First-principles data

BaCa3Se4 (space group Cmmm), on the lattice of BaCa3S4
functional: MACE-MPA-0 (machine-learned potential)
bulk elastic modulus: 72 GPa

Bi2Sr3O4Te2 (space group R-3m, No. 166)
functional: rVV10
lowest q = 0 optical phonon frequency ν_opt (minus sign if imaginary): 18.11 1/cm